{"formula": "Cs2MgCl4", "sg": "I4/mmm", "xc": "revPBE0", "calculated band gap Eg [eV]": 6.90}
{"formula": "SrN6", "sg": "#70", "case": "(010) slab, t_film = 8.6 Å", "xc": "DFT-HSE06", "calculated band gap Eg [eV]": 4.78}
{"formula": "InAlMgTe4", "sg": "#40", "xc": "DFT-r2SCAN", "electron effective mass [mₑ]": 0.20}
{"formula": "Ga5FeRu4", "sg": "#123", "case": "(101) slab, t_film = 11.7 Å", "xc": "DFT-PBEsol", "electronic density of states near the Fermi level (within about 0.2 eV) [states/eV per atom]": 0.835, "spin polarization ratio near the Fermi energy [%]": -7.27, "highest spin magnetic moment among all atomic sites [Bohr magnetons]": 2.103}
{"formula": "CdZnPd2PtNiSc2", "sg": "#24", "xc": "MACE-MPA-0 (machine-learned potential)", "volume per atom [A^3/atom]": 16.4}
{"formula": "Zr6NO", "sg": "R-3", "case": "neutral O vacancy, 32-atom cell", "xc": "r²SCAN+rVV10", "electronic density of states near the Fermi level (within about 0.4 eV) [states/eV per atom]": 0.666}
{"formula": "Rh4Cr3", "sg": "#139", "xc": "PET-OMat-S (machine-learned potential)", "volume per atom [A^3/atom]": 13.1}
{"formula": "Al4NiPtIr2", "sg": "#99", "xc": "OFR2", "electronic density of states near the Fermi level (within about 0.4 eV) [states/eV per atom]": 0.292}
{"formula": "mitrofanovite Pt3Te4", "sg": "#166", "case": "(11-20) slab, t_film = 10.0 Å", "xc": "MS-B86bl", "electron work function [eV]": 4.67}
{"formula": "Al4Ti2Y", "sg": "#139", "case": "(100) slab, t_film = 6.8 Å", "xc": "HISS", "remark": "doubtful: it includes the strain energy of another functional's geometry", "surface energy γ [J m-2]": 1.89}
{"formula": "GaInSe2", "sg": "#51", "xc": "r²SCAN+D4", "calculated direct gap Eg,dir [eV]": 1.100}
{"formula": "WCrCN", "sg": "#156", "case": "P replacing N, 1 out of 9", "xc": "DFT-HSE06", "electronic density of states near the Fermi level (within about 0.4 eV) [states/eV per atom]": 0.346}
{"formula": "Na2HOBr", "sg": "P21/m", "case": "(010) surface, 7.4 Å film", "xc": "DFT (LDA)", "IP [eV]": 6.06}
{"formula": "Au4RbCs3O4", "sg": "#44", "xc": "DFT-r2SCAN", "volume per atom [A^3/atom]": 26.3}
{"formula": "Sn7Ge4Si", "sg": "P3m1", "case": "neutral Sn vacancy (site 7 of 7), 36-atom cell, from the pure elements", "xc": "SevenNet-0 (machine-learned potential)", "energy of formation [eV]": 1.38}
{"formula": "Zn2AgMg", "sg": "#139", "case": "Ga replacing Zn, 1 out of 16", "xc": "SOGGA", "electronic density of states near the Fermi level (within about 0.4 eV) [states/eV per atom]": 0.278}